r2SCAN+U+rVV10 gives Bi3FeO7 in P21 a density of 8.74 g/cm³ and a signed distance to the hull of all other phases (positive above) of 63 meV atom⁻¹.
r2SCAN meta-GGA gives BiCaPd in Pnma a density of 8.14 g/cm³, a signed distance to the hull of all other phases (positive above) of -55 meV atom⁻¹, an atomization energy per atom of 3.64 eV per atom and a N(EF) of 0.49 per eV per atom.
r2SCAN meta-GGA predicts that Mn10B4AsP in I422 has a density of 7.07 g/cm³, a signed distance to the hull of all other phases (positive above) of 46 meV atom⁻¹, an atomization energy per atom of 4.32 eV per atom and a N(EF) of 0.54 per eV per atom.
r2SCAN meta-GGA gives As2NiTa in Pnma a density of 10.02 g/cm³, a signed distance to the hull of all other phases (positive above) of 178 meV atom⁻¹, an atomization energy per atom of 4.88 eV per atom and a N(EF) of 0.30 per eV per atom.
r2SCAN meta-GGA predicts that FeRu2Al3 in Cmmm has a density of 7.12 g/cm³, a signed distance to the hull of all other phases (positive above) of 34 meV atom⁻¹, an atomization energy per atom of 5.28 eV per atom and a N(EF) of 0.30 per eV per atom.
r2SCAN+rVV10 gives IrMo2Nb3Te8 in Cm a density of 7.96 g/cm³, a signed distance to the hull of all other phases (positive above) of 187 meV atom⁻¹, an atomization energy per atom of 4.57 eV per atom and a N(EF) of 0.43 per eV per atom.
r2SCAN+rVV10 predicts that CrGe4Sc2Se12Zr in C2 has a density of 4.93 g/cm³, a signed distance to the hull of all other phases (positive above) of 66 meV atom⁻¹, an atomization energy per atom of 4.24 eV per atom and a N(EF) of 0.19 per eV per atom.
r2SCAN+U predicts that CrO5Ti2 in P-1 has a density of 4.48 g/cm³ and a signed distance to the hull of all other phases (positive above) of -1 meV atom⁻¹.
r2SCAN+rVV10 gives PtIr6Sb6Te4S6 in P1 a density of 9.84 g/cm³, a signed distance to the hull of all other phases (positive above) of 47 meV atom⁻¹ and an atomization energy per atom of 4.66 eV per atom.
r2SCAN+rVV10 gives Li2MgSbSe4Tl in R3m a density of 5.24 g/cm³, a signed distance to the hull of all other phases (positive above) of 38 meV atom⁻¹ and an atomization energy per atom of 3.27 eV per atom.
r2SCAN meta-GGA predicts that IrPtSi in F-43m has a density of 15.40 g/cm³, a signed distance to the hull of all other phases (positive above) of -46 meV atom⁻¹, an atomization energy per atom of 6.56 eV per atom and a N(EF) of 0.28 per eV per atom.
r2SCAN+rVV10 predicts that Ir3Mo3Pd in P63/m has a density of 15.75 g/cm³, an atomization energy per atom of 6.62 eV per atom and a N(EF) of 0.82 per eV per atom.